First-principles data

At the DFT (PBEsol) level, tetragonal francium rubidium vanadium telluride FrRb2VTe4 [I-42m, No. 121] shows a formation energy per atom of -0.65 eV/atom.